Simulation summary

Calculations on Li₂EuSiO₄ in P3₁21, No. 152 with DFT-r2SCAN yield a net spin moment of 0.88 μB/atom.

With DFT-r2SCAN, we obtain for NbIr in P2₁/m, No. 11 a σ_abs/V for a small spherical nanoparticle in water at λ = 400–700 nm of 8.7 μm²/μm³ and a σ_abs/V for a small spherical nanoparticle in water at λ = 700–1350 nm of 4.3 μm²/μm³.

Calculations on Rb₂NpO₃ in Cmc2₁, No. 36 with DFT-r2SCAN yield an electron effective mass for density of states calculations of 15 mₑ, an effective conduction band density of states (300 K) of 1.4e+21 cm^-3, an energy separation to the next conduction band of the same spin of 0.00 eV, an energy offset to the CBM of the other spin channel of 0.25 eV, a hole effective mass mh* of 6.4 mₑ and an effective hole mass for density of states calculations of 8.9 mₑ.

Calculations on Zr₄VSe₈ in C2/m, No. 12 with DFT-r2SCAN yield a DOS at EF of 0.37 per eV per atom.

With r2SCAN+rVV10, we obtain for RbAuS in Cmcm an avg. Bader charge (Rb) of 0.82 e, an avg. Bader charge (Au) of -0.06 e and an avg. Bader charge (S) of -0.76 e.

Calculations on TlMoBr₅ in P-1, No. 2 with r2SCAN+U+rVV10 yield a valence band effective density of states Nv at room temperature of 1e+20 cm^-3, an E(VB) − E(VB−1) in the spin channel of the valence-band maximum of 0.03 eV and an energy spacing ΔE between the α- and β-spin valence-band tops of 0.28 eV.

With r2SCAN+rVV10, we obtain for NaBrO₂·3H₂O in P-1, No. 2 a number of electrons in occupied 1s states per H atom of 0.4, a DOS-weighted average of E − E_VBM over occupied H 1s states of -7.51 eV, a number of electrons in occupied 4p states per Br atom of 3.6, a DOS-weighted average of E − E_VBM over occupied Br 4p states of -4.80 eV, a number of electrons in occupied 2p states per O atom of 4.9 and a DOS-weighted average of E − E_VBM over occupied O 2p states of -3.86 eV.

Calculations on SrNi₄B in P6/mmm, No. 191 with DFT-r2SCAN yield an absorptive part of the interband relative permittivity at 0.5 eV of 67, an absorptive part of the interband relative permittivity at 0.75 eV of 43, an absorptive part of the interband relative permittivity at 1 eV of 41, an absorptive part of the interband relative permittivity at 1.25 eV of 28, an absorptive part of the interband relative permittivity at 1.5 eV of 24 and an absorptive part of the interband relative permittivity at 2 eV of 19.

With DFT-r2SCAN, we obtain for VMnCo4Si2 in R-3m a product of resistivity and electron mean free path along the least favourable axis of 26.5 ×10⁻¹⁶ Ω m² and a transport spin polarization Pt of 100 %.

With DFT-r2SCAN, we obtain for Ni₂RuPt in I-4m2, No. 119 a magnitude of the Ru spin magnetic moment with spin-orbit coupling of 0.47 μ_B and a total spin moment (SOC included) of 1.30 μB per formula unit.

With DFT-r2SCAN, we obtain for LaNi₂Al in R-3m, No. 166 a DOS at EF of 0.65 per eV per atom.

Calculations on Sr₅Cr₂N₇ in P-1, No. 2 with DFT-r2SCAN yield a computed bandgap of 1.11 eV.

With DFT-r2SCAN, we obtain for BaZn₅ in Cmcm, No. 63 a Ba 5d partial density of states at the Fermi level per eV per Ba atom of 0.79 and a Zn 3d partial density of states at the Fermi level per eV per Zn atom of 0.006.

With r2SCAN+rVV10, we obtain for C6H14F4HfN2O2 in C2/c a Vzz(N) of -5.76 ×10²¹ V/m², a (Vxx − Vyy)/Vzz at the N site of 0.07, an absolute value of eQV_zz/h at the nitrogen nucleus of 2.85 MHz, a frequency of the uppermost N NQR line of 2.19 MHz, a Vzz(Hf) of -16.1 ×10²¹ V/m² and a (Vxx − Vyy)/Vzz at the Hf site of 0.00.

With r2SCAN+rVV10, we obtain for ruthenium-99 Mössbauer spectra of RuIrTe₆ in P-1, No. 2 a Ru isomer shift δ (vs. Ru metal) of -0.51 mm/s, an e²qQ for Ru of -0.13 mm/s, a Vzz(Ru) of -1.62 ×10²¹ V/m² and a (Vxx − Vyy)/Vzz at the Ru site of 0.20.

Calculations on Sr₂Ni(SeO₃)₃ in P-1, No. 2 with r2SCAN+U yield a bandgap pressure coefficient αP of -11.2 meV/GPa, a computed ∂Eg/∂(ln V) of 0.54 eV, a computed derivative of the smallest direct gap with respect to ln V of 0.40 eV, a slope of ln(magnetic moment) vs. ln(volume) of -0.01 and a bulk modulus of 48.3 GPa.

With DFT-r2SCAN, we obtain for Ba₅PdAu₂N in Cmc2₁, No. 36 a ħω_p of 1.77 eV, a √⟨v_F²⟩ of 2.62 ×10⁵ m/s, an electrical resistivity times electron MFP of 44.5 ×10⁻¹⁶ Ω m², a ħω_p,min of 1.08 eV, a max. plasma freq. of 2.08 eV and a ρ × λ (best axis) of 32.6 ×10⁻¹⁶ Ω m².

With DFT-r2SCAN, we obtain for FeOSe in P2₁/c, No. 14 a bandgap pressure coefficient αP of -17.5 meV/GPa, a computed ∂Eg/∂(ln V) of 1.56 eV, a slope of ln(magnetic moment) vs. ln(volume) of 0.25 and a bulk modulus of 89.0 GPa.

Calculations on Ta₃Mo in P4/nmm, No. 129 with DFT-r2SCAN yield an absorptive part of the interband relative permittivity at 0.5 eV of 72, an absorptive part of the interband relative permittivity at 0.75 eV of 32, an absorptive part of the interband relative permittivity at 1 eV of 24, an absorptive part of the interband relative permittivity at 1.25 eV of 13, an absorptive part of the interband relative permittivity at 1.5 eV of 13 and an absorptive part of the interband relative permittivity at 2 eV of 18.

Calculations on NiGa₂Se₄ in P1, No. 1 with r2SCAN shifted to the HSE06 gap yield a computed excess of the optical onset over the energy gap of 0.08 eV, a direct-transition absorption onset at α = 10 × 10⁴ cm⁻¹ of 2.09 eV, a direct absorption coefficient at 589 nm of 11 per μm and an ideal solar cell efficiency for a 0.5 μm thick absorber with direct absorption only of 22.3 %.

With DFT-r2SCAN, we obtain for SrZnGa2Sn in Imm2 a width of the hyperbolic region of 0.40 eV and an interband ε2 averaged over 800–2500 nm of 34.

With DFT-r2SCAN, we obtain for K₂Ga₂Sb₂O₇ in P-3m1, No. 164 a me* (∥ ab) of 0.70 mₑ and a me*[001] of 1.2 mₑ.

With DFT-r2SCAN, we obtain for Sr₂IrAuIn₄ in Amm2, No. 38 a ΔEf of -0.58 eV atom⁻¹.

With DFT-r2SCAN, we obtain for HfTiNi₄Al₂ in P-6m2, No. 187 (remark: metallic, and in good metals electrons carry most of the heat) a K/G of 2.40, a longitudinal elastic wave velocity (vl) of 5.80 km/s, a S-wave velocity VS of 3.00 km/s, an average sound speed v_avg of 3.36 km/s, a Debye temperature of 419 K and a minimum lattice thermal conductivity κ_min of 1.2 W m-1 K-1.

Calculations on NaBi₂PaS₆ in R3, No. 146 with DFT-HSE06 yield a computed bandgap of 2.41 eV.

With DFT-r2SCAN, we obtain for ScPdAg in Cmcm, No. 63 an absorptive part of the interband relative permittivity at 3 eV of 9.2 and an absorptive part of the interband relative permittivity at 5 eV of 11.

With DFT-r2SCAN, we obtain for CaPt(BO3)2 in R-3 an energy separation between the two highest valence bands of 0.29 eV.

Calculations on foordite SnNb₂O₆ with DFT-r2SCAN yield a C44 of 73.5 GPa, a C55 of 56.5 GPa, a C66 of 57.9 GPa, a C15 of 29.4 GPa, a C25 of 0.4 GPa and a C35 of 29.1 GPa.

Calculations on Bi₂FeF₈ in C2/m, No. 12 with r2SCAN+U yield an electron effective mass along an axis tilted 23 degrees from [10−1] of 0.82 mₑ, an electron m* (∥ b) of 1.8 mₑ and an electron effective mass along an axis tilted 18 degrees from [101] of 2.0 mₑ.

Calculations on CsK₃Au₂H₆ in P-3m1, No. 164 with DFT-r2SCAN yield an electron effective mass for density of states calculations of 0.81 mₑ, an effective conduction band density of states (300 K) of 1.8e+19 cm^-3, an energy separation to the next conduction band of 1.53 eV, a hole effective mass mh* of 2.2 mₑ, an effective hole mass for density of states calculations of 3.8 mₑ and a valence band effective density of states Nv at room temperature of 1.9e+20 cm^-3.

With DFT-r2SCAN, we obtain for Ag5S2F2 in C2/m an absorptive part of the interband relative permittivity at 3 eV of 4.3 and an absorptive part of the interband relative permittivity at 5 eV of 4.9.

Calculations on Y₄Cu₃Ag in Pmmm, No. 47 with DFT-r2SCAN yield a spectral reflectance R(λ) at 450 nm of 34 %, a spectral reflectance R(λ) at 550 nm of 38 %, a spectral reflectance R(λ) at 633 nm of 49 % and a spectral reflectance R(λ) at 650 nm of 53 %.